compound, case, method, remark, result
bare TiN(100), "reaction [C4H7O]* + Mo(PhEt)2 → [C4H7O]Mo(PhEt)* + PhEt (Mo(PhEt)2 = bis(ethylbenzene)molybdenum) at a full inhibitor layer of butanal (bound by butanal → C4H7O* + ½ H2; 5.6 per nm²), 1.78 nm² cell, gas at 10 Pa", transition-state theory on optB88-vdW//r²SCAN+rVV10, "not checked against measurements; a higher saddle may lie on the way; from a constrained structure, not a true saddle; its electronic state is in doubt; with estimated vibrations", "Arrhenius Ea of the reaction from the adsorbed state at 250 °C 4.64 eV; log10 of the forward rate constant from the adsorbed state (s⁻¹) at 250 °C -31.9; log kb (base 10, backward reaction, s⁻¹) at 250 °C -4.1"
amorphous TiO2 with 4.1 OH per nm², "reaction O-H* + Ru(tmm)(CO)3 → O-Ru(CO)3(tmm·H)* (Ru(tmm)(CO)3 = tricarbonyl(trimethylenemethane)ruthenium) at a full inhibitor layer of aniline (bound by aniline + OH* → C6H6N* + H2O; 2.7 per nm²), 1.46 nm² cell, gas at 10 Pa", transition-state theory on r²SCAN+rVV10, not checked against measurements; an unconfirmed saddle; one patch of a glass that a learned potential made; with estimated vibrations, Arrhenius Ea of the reaction from the adsorbed state at 250 °C 1.51 eV; log10(A / s⁻¹) for the reaction from the adsorbed state at 250 °C 12.5; log10 of the forward rate constant from the adsorbed state (s⁻¹) at 250 °C -2.1; log10 of the reactive uptake coefficient at 250 °C -11.9